DFT results

Formula; Symmetry; Case; Theory; Density of states N(E) averaged over approximately EF ± 0.4 eV [states/eV per atom]
ordered Sr0.25Ca0.75Cu; No. 156; Mg on the Ca site (site 3 of 3), on 1 of 12 sublattice sites; r2SCAN+D3(BJ)-ATM; 0.575